Calculated properties

1. LaSc5O9 (Cm): PBEsol computed VBM–CBM gap 3.1 eV
2. HgSnSe (Cmme), 6 GPa: HSE06 computed VBM–CBM gap 0.0 eV
3. Nb2S5 (C2/c): HSE06 computed VBM–CBM gap 0.9 eV
4. Hg5S3SeTe (Imm2): HSE06 computed VBM–CBM gap 0.0 eV